First-principles data

Task: estimate the HSE06 result for SiO<sub>2</sub>/Si(111):La_Si, interface site, abrupt model (at a coverage of 1.95 × 10¹⁴ atoms cm⁻²) (remark: energies inside the insulator are largely the cost of charging the slab; a lone dopant may differ; an idealized interface; this method failed its lab check).
Answer: site energy w.r.t. the main interface site (substitutional, bulk-like Si) 1.49 eV and E(X_Si, interface) − E(X, main interface site) 0.00 eV

Q: What does HSE06 give for F as an interstitial at the interface of TiSi(111) on Si(001) (1.12×10¹⁴ per cm²) (remark: another sort of site lies lower; a nearly equal site gives another shift; an idealized interface; the same calculation in r2SCAN failed its lab check)?
A: The energy difference, interstitial in the Si interior minus principal interface site is 1.91 eV, the interfacial interstitial energy relative to the main interface site is 0.00 eV, the E(X_Si, interface) − E(X, main interface site) is -0.31 eV and the relative energy of an interstitial in the bulk of TiSi (main interface site as zero) is 2.88 eV.

Q: What does HSE06 give for Ge substituting for Si at the TiSi(111)/Si(001) interface (at a coverage of 1.12 × 10¹⁴ atoms cm⁻²) (remark: an idealized interface; the same calculation in r2SCAN failed its lab check)?
A: The site energy w.r.t. the main interface site (substitutional, bulk-like Si) is 0.13 eV, the energy change on moving the impurity from the main interface site to a substitutional site in the third atomic layer of Si is 0.07 eV, the relative energy E<sub>rel</sub> on a lattice site in the 1st atomic plane of Si (main interface site taken as zero) is 0.00 eV and the substitutional impurity energy on the silicon site in the bulk region of TiSi, referenced to the principal interface site is 0.47 eV.

Q: What does r²SCAN give for substitutional S on the N site at the TiN(111)/GaN(10-10) interface (at a coverage of 3.03 × 10¹⁴ atoms cm⁻²) (remark: the contact is strongly strained; a lone dopant may differ; an idealized interface; this method failed its lab check on Si and Ge)?
A: The substitutional impurity energy on the nitrogen site in the bulk region of GaN, referenced to the principal interface site is 2.42 eV, the substitutional impurity energy on the nitrogen site in the sixth atomic plane of GaN, referenced to the principal interface site is 2.08 eV, the relative energy ΔE at the substitutional N site in the third atomic layer of GaN (main interface site taken as zero) is 0.85 eV, the energy change on moving the impurity from the main interface site to the N site in the first atomic layer of GaN is 0.00 eV, the energy change on moving the impurity from the main interface site to the N site in the first atomic layer of TiN is 0.29 eV and the relative energy ΔE at the substitutional N site in the third atomic layer of TiN (main interface site taken as zero) is 0.29 eV.